| Compound | Space group | Functional | Result |
|---|---|---|---|
| Mo4InAlC2 | P-6m2 | r2SCAN | n(Mo 4d) per atom summed over filled states 5.2; occupied Mo 4d band center relative to the Fermi level -3.42 eV; n(In 5s) per atom summed over filled states 1.0; occupied In 5s band center relative to the Fermi level -6.56 eV; n(In 5p) per atom summed over filled states 2.1; occupied In 5p band center relative to the Fermi level -4.06 eV |
| Li2Cs2SiS4 | P-1 | r2SCAN+rVV10 | n(Cs 5p) per atom summed over filled states 6.0; band center ε_5p − E_VBM of occupied Cs states -7.64 eV; n(Si 3p) per atom summed over filled states 2.2; n(S 3p) per atom summed over filled states 5.1; band center ε_3p − E_VBM of occupied S states -1.56 eV |
| Al4Ga3AgBa2 | P-4m2 | r2SCAN | n(Ga 4p) per atom summed over filled states 2.6; occupied Ga 4p band center relative to the Fermi level -2.72 eV; n(Al 3p) per atom summed over filled states 2.2; occupied Al 3p band center relative to the Fermi level -2.98 eV |
| Zn2CuCa2As3 | P63/mmc | r2SCAN | n(As 4p) per atom summed over filled states 4.8; band center ε_4p − E_VBM of occupied As states -3.38 eV |
| GaPtBiO6 | P-31c | r2SCAN | n(Bi 6s) per atom summed over filled states 1.2; occupied Bi 6s band center relative to the Fermi level -9.72 eV; n(Bi 6p) per atom summed over filled states 1.1; occupied Bi 6p band center relative to the Fermi level -5.13 eV; n(Pt 5d) per atom summed over filled states 7.5; occupied Pt 5d band center relative to the Fermi level -4.10 eV |
| Au3Ag2Ge | P21/m | r2SCAN | n(Ge 4p) per atom summed over filled states 3.0; occupied Ge 4p band center relative to the Fermi level -4.06 eV |
| Bi8Au3Ni | R-3 | r2SCAN+rVV10 | n(Ni 3d) per atom summed over filled states 8.9; occupied Ni 3d band center relative to the Fermi level -2.01 eV; n(Au 5d) per atom summed over filled states 9.6; occupied Au 5d band center relative to the Fermi level -5.07 eV; n(Bi 6s) per atom summed over filled states 1.9; occupied Bi 6s band center relative to the Fermi level -10.98 eV |
| Ga4O9B2 | C2/m | r2SCAN | n(O 2p) per atom summed over filled states 4.9; band center ε_2p − E_VBM of occupied O states -2.74 eV |
| C10H12N4O | P2/c | r2SCAN+rVV10 | n(N 2p) per atom summed over filled states 3.4; band center ε_2p − E_VBM of occupied N states -5.56 eV |
| GaPt2Si | Pmmn | r2SCAN | n(Pt 5d) per atom summed over filled states 8.9; occupied Pt 5d band center relative to the Fermi level -4.36 eV; n(Ga 4s) per atom summed over filled states 1.3; occupied Ga 4s band center relative to the Fermi level -6.72 eV; n(Ga 4p) per atom summed over filled states 2.0; occupied Ga 4p band center relative to the Fermi level -4.08 eV |
| YBi2MnO6 | P1 | r2SCAN+U | n(Mn 3d) per atom summed over filled states 4.9; band center ε_3d − E_VBM of occupied Mn states -3.40 eV; n(O 2p) per atom summed over filled states 5.0; band center ε_2p − E_VBM of occupied O states -2.70 eV |
| Al9Au2Ca3 | Immm | r2SCAN | n(Au 5d) per atom summed over filled states 9.6; occupied Au 5d band center relative to the Fermi level -5.80 eV; n(Al 3p) per atom summed over filled states 2.5; occupied Al 3p band center relative to the Fermi level -3.13 eV |
| Y2MoO12Se3 | P-1 | r2SCAN | n(Y 4d) per atom summed over filled states 1.1; band center ε_4d − E_VBM of occupied Y states -3.42 eV; n(Mo 4d) per atom summed over filled states 3.4; band center ε_4d − E_VBM of occupied Mo states -4.27 eV; n(Se 4p) per atom summed over filled states 2.1; band center ε_4p − E_VBM of occupied Se states -4.81 eV |
| Cr2Ti3SbP6O24 | P1 | r2SCAN+U | n(Cr 3d) per atom summed over filled states 4.3; band center ε_3d − E_VBM of occupied Cr states -1.90 eV; n(Ti 3d) per atom summed over filled states 1.9; band center ε_3d − E_VBM of occupied Ti states -5.33 eV; n(Sb 5s) per atom summed over filled states 1.7; band center ε_5s − E_VBM of occupied Sb states -6.53 eV |
| Al4PtPd3Y2 | P-4m2 | r2SCAN | n(Y 4d) per atom summed over filled states 1.9; occupied Y 4d band center relative to the Fermi level -2.34 eV; n(Pd 4d) per atom summed over filled states 9.3; occupied Pd 4d band center relative to the Fermi level -3.85 eV; n(Pt 5d) per atom summed over filled states 9.0; occupied Pt 5d band center relative to the Fermi level -3.95 eV |
| Ca6N3HI2 | P-3m1 | r2SCAN | n(N 2p) per atom summed over filled states 4.9; band center ε_2p − E_VBM of occupied N states -0.45 eV; n(H 1s) per atom summed over filled states 1.6; band center ε_1s − E_VBM of occupied H states -2.99 eV; n(I 5p) per atom summed over filled states 5.7; band center ε_5p − E_VBM of occupied I states -2.98 eV |
| KRbH2Cl4 | I422 | r2SCAN | n(Cl 3p) per atom summed over filled states 5.6; band center ε_3p − E_VBM of occupied Cl states -0.87 eV |
| HfVSi | I4/mmm | r2SCAN | n(Hf 5d) per atom summed over filled states 3.2; occupied Hf 5d band center relative to the Fermi level -2.11 eV; n(V 3d) per atom summed over filled states 4.0; occupied V 3d band center relative to the Fermi level -1.61 eV; n(Si 3p) per atom summed over filled states 3.1; occupied Si 3p band center relative to the Fermi level -3.15 eV |
| ZnGa8Al2 | P4/mmm | r2SCAN | n(Al 3p) per atom summed over filled states 1.7; occupied Al 3p band center relative to the Fermi level -5.11 eV |
| Pd2DyGe | Pnma | r2SCAN | n(Dy 5d) per atom summed over filled states 2.0; occupied Dy 5d band center relative to the Fermi level -2.87 eV; n(Pd 4d) per atom summed over filled states 9.3; occupied Pd 4d band center relative to the Fermi level -3.57 eV; n(Ge 4s) per atom summed over filled states 1.3; occupied Ge 4s band center relative to the Fermi level -9.48 eV |
| Sn12InPd4 | Im-3 | r2SCAN | n(Sn 5s) per atom summed over filled states 1.5; occupied Sn 5s band center relative to the Fermi level -6.88 eV; n(Sn 5p) per atom summed over filled states 2.4; occupied Sn 5p band center relative to the Fermi level -2.75 eV |
| Pd6Pt3Al | P21/m | r2SCAN | n(Pd 4d) per atom summed over filled states 9.3; occupied Pd 4d band center relative to the Fermi level -2.85 eV; n(Pt 5d) per atom summed over filled states 9.0; occupied Pt 5d band center relative to the Fermi level -2.94 eV; n(Al 3p) per atom summed over filled states 2.0; occupied Al 3p band center relative to the Fermi level -4.13 eV |
| Sc2ZrP2 | P4/mbm | r2SCAN | n(Sc 3d) per atom summed over filled states 1.9; occupied Sc 3d band center relative to the Fermi level -2.30 eV; n(Zr 4d) per atom summed over filled states 3.2; occupied Zr 4d band center relative to the Fermi level -2.06 eV; n(P 3p) per atom summed over filled states 3.9; occupied P 3p band center relative to the Fermi level -3.71 eV |
| Gd6AmO12 | R-3 | r2SCAN | n(Gd 5d) per atom summed over filled states 1.2; band center ε_5d − E_VBM of occupied Gd states -2.40 eV; n(Gd 4f) per atom summed over filled states 7.1; band center ε_4f − E_VBM of occupied Gd states -2.16 eV; n(Am 6d) per atom summed over filled states 1.5; band center ε_6d − E_VBM of occupied Am states -3.49 eV |
| Pt2Te3 | R-3m | r2SCAN+rVV10 | n(Pt 5d) per atom summed over filled states 8.8; occupied Pt 5d band center relative to the Fermi level -3.89 eV; n(Te 5s) per atom summed over filled states 1.9; occupied Te 5s band center relative to the Fermi level -11.93 eV; n(Te 5p) per atom summed over filled states 4.1; occupied Te 5p band center relative to the Fermi level -3.83 eV |
| Y4AsS2 | C2/m | r2SCAN | n(S 3p) per atom summed over filled states 4.6; occupied S 3p band center relative to the Fermi level -5.16 eV |
| GaTi4C3 | P63/mmc | r2SCAN | n(C 2p) per atom summed over filled states 3.4; occupied C 2p band center relative to the Fermi level -3.29 eV |
| SnRuCoTi | F-43m | r2SCAN | n(Ti 3d) per atom summed over filled states 2.8; occupied Ti 3d band center relative to the Fermi level -2.37 eV; n(Co 3d) per atom summed over filled states 7.9; occupied Co 3d band center relative to the Fermi level -2.31 eV; n(Ru 4d) per atom summed over filled states 7.6; occupied Ru 4d band center relative to the Fermi level -2.60 eV |
| K3CeAc2Se6 | C2/m | r2SCAN+rVV10 | n(K 3p) per atom summed over filled states 6.0; band center ε_3p − E_VBM of occupied K states -14.20 eV; n(Ce 5d) per atom summed over filled states 1.7; n(Ce 4f) per atom summed over filled states 1.2; band center ε_4f − E_VBM of occupied Ce states -0.21 eV; n(Ac 6d) per atom summed over filled states 1.8 |
| Ba2AcRhO6 | C2/m | r2SCAN | n(Ba 5p) per atom summed over filled states 5.8; occupied Ba 5p band center relative to the Fermi level -11.90 eV; n(Rh 4d) per atom summed over filled states 6.6; occupied Rh 4d band center relative to the Fermi level -4.27 eV; n(Ac 6d) per atom summed over filled states 1.3; occupied Ac 6d band center relative to the Fermi level -3.10 eV |
| C7H4EuO5P | Pna21 | r2SCAN+rVV10 | n(C 2p) per atom summed over filled states 2.7; band center ε_2p − E_VBM of occupied C states -4.40 eV; n(P 3p) per atom summed over filled states 1.3; band center ε_3p − E_VBM of occupied P states -5.45 eV; n(O 2p) per atom summed over filled states 4.8; band center ε_2p − E_VBM of occupied O states -3.08 eV |
| MgCo4P12O36 | P1 | r2SCAN+U | n(Co 3d) per atom summed over filled states 6.9; occupied Co 3d band center relative to the Fermi level -3.97 eV; n(P 3p) per atom summed over filled states 1.1; occupied P 3p band center relative to the Fermi level -6.58 eV; n(O 2p) per atom summed over filled states 5.0; occupied O 2p band center relative to the Fermi level -3.99 eV |